1. CsRbSn<sub>2</sub>Cl<sub>6</sub> in P4/mmm, at 4 GPa: DFT (PBEsol) cell volume per atom 29 A^3/atom
2. RePt3SSe7 in P3m1: SCAN calculated energy gap 0.0 eV
3. CdZnS<sub>2</sub> in P3m1, under biaxial strain of +1% in the (10-10) plane: HSE06@PBE calculated minimum vertical band gap 2.227 eV
4. YSc<sub>2</sub>Al<sub>2</sub>Sb<sub>5</sub> in R3m: DFT (PBE) calculated energy gap 0.0 eV
5. hexagonal NiSe in P6<sub>3</sub>/mmc: PET-OMat-S (machine-learned potential) (remark: without LO-TO splitting) highest phonon wavenumber at q = 0 (without LO–TO splitting) 221 cm⁻¹
6. GaAlInB<sub>5</sub>N<sub>8</sub> in Pm, under biaxial strain of -2.25% in the (001) plane, other dimensions fixed: GLLB-SC effective mass of electrons 0.80 mₑ
7. TaNb<sub>4</sub>C<sub>5</sub> in P-6m2: DFT (PBEsol) calculated energy gap 0.0 eV
8. Ge3Si in R3m, -0.75% biaxial strain in the (0001) plane: Tersoff (force field) cell volume per atom 22 A^3/atom